Calculated properties

| crystal | case | method | remark | molecular adsorption energy (negative if bound) [eV] |
|---|---|---|---|---|
| OH-terminated amorphous SiO2 (4.1 OH nm⁻²) | benzotriazole adsorbed, 1.45 nm² cell | optB88-vdW//r2SCAN+rVV10 | not checked against measurements; one patch of a glass that a learned potential made; the slab has a lower form | -1.66 |